Computed values

[LDA] L10 CuNi(110) surface (P4/mmm), 10.3 Å film (remark: doubtful): electronic density of states near the Fermi level (within about 0.2 eV) = 1.316 states/eV per atom